First-principles data

NbSi2 (P6222), free-standing 0.48 nm diameter [0001] nanowire, 8 atoms per repeat, as Nb3Si5, in a competing spin state with moments of up to 0.2 μB that sum to 0.09 μB; DFT (r2SCAN) (remark: partly reconstructed from the ideal cut); ΔE per 8-atom cell with respect to the non-spin-polarized state: -0.005 eV